DFT results

Ni$_{2}$Ga$_{2}$S$_{4}$BrCl$_{3}$, two-dimensional (2D) nanosheet by DFT-LDA (remark: doubtful: it includes the strain energy of another functional's geometry) -> mixing enthalpy ΔH$_{mix}$ with respect to NiGaS$_{2}$Br$_{2}$ and NiGaS$_{2}$Cl$_{2}$ in the same 2D structure -3.527 meV atom⁻¹